- InS (indium(II) sulfide) (Fm-3m): r²SCAN bulk elastic modulus 66 GPa
- YK$_{2}$O$_{2}$ (P-3m1), (01-11) face: r²SCAN E$_{surf}$ 0.25 J/m2
- KGaBiSb3 (Pnma): r2SCAN+rVV10 net magnetic moment μ 0.00 μ_B/atom
- Mo$_{3}$NaTe$_{3}$ (P6$_{3}$/m): r²SCAN minimum plasma energy over polarizations 0.17 eV, second-highest principal plasma energy divided by the highest 0.06, flat-surface absorptance averaged over the solar spectrum 60 %, luminous transmittance in daylight (200 nm film) 0.00 %, plasmonic quality factor −ε$_{1}$/ε$_{2}$ at 555 nm 0.00, R at 555 nm 41 %
- Ta$_{3}$BiO$_{10}$ (Pmm2): r2SCAN, without spin-orbit coupling, averaged at 300 K, over all directions ⟨m$_{h}$*⟩ 2.53 m0
- Mg$_{3}$H$_{4}$O (R-3m): r2SCAN+rVV10 net magnetic moment μ 0.00 μ_B/atom
- LiB (lithium monoboride) (R-3m): r²SCAN heat of formation -0.20 eV/atom
- WBO3 (R-3c), temperature: 300, mass of: W, mass: 52.0: Boltzmann equation in r2SCAN+U, with W's mass set to 52 r2SCAN+U BTE mode-averaged phonon linewidth normalized by frequency at 300 K with mass substitution on one element 0.51 %, fraction of κ$_{L}$ due to wave-like tunneling at 300 K from the r2SCAN+U Boltzmann transport equation with one element's atomic mass altered 1.05 %, ratio of four-phonon to total scattering for heat-transporting modes at T = 300 K in an r2SCAN+U BTE calculation with the mass of one atomic species altered 4.9 %, mean free path above which phonons carry half of the heat at 300 K (Boltzmann transport equation, r²SCAN+U, altered mass for one element) 70.9 nm
- Sn$_{2}$Cu$_{9}$Mg (P-4m2): r²SCAN bulk elastic modulus 123 GPa
- Cs2TlCuSnTe4 (P212121): r²SCAN V/N 38.9 A^3/atom
- NiZnCu$_{2}$Te$_{4}$ (I-42m): r2SCAN+rVV10 heat of formation -0.14 eV/atom
- orthorhombic gallium sesquiselenide, (112) face: r2SCAN+rVV10 (remark: may be polar) E$_{surf}$ 0.58 J/m2